First-principles data

| formula | case | functional | remark | shortest bond from adsorbate C to surface Ti [Å] | shortest bond from adsorbate Si to surface Ti [Å] | shortest bond from adsorbate N to surface Ti [Å] | shortest bond from adsorbate H to surface Ti [Å] | largest change in Si-H bond length on adsorption [Å] | largest change in Si-N bond length on adsorption [Å] |
|---|---|---|---|---|---|---|---|---|---|
| SiH2(NEt2)2 adsorbed on bare TiN(111), ending in Ti | coverage 0.68 per nm², intact | r2SCAN+rVV10 | the slab's magnetism is unchecked; the slab's magnetism is probably much exaggerated; at best metastable, as a reacted form is lower in r2SCAN+rVV10 | 2.73 | 2.53 | 2.28 | 1.83 | 0.186 | 0.154 |